Computed values

Calculations on Ge6Sb7Te16 in P1 (non-spin-polarized) with r2SCAN+rVV10 yield a volume per atom of 31 Å³/atom.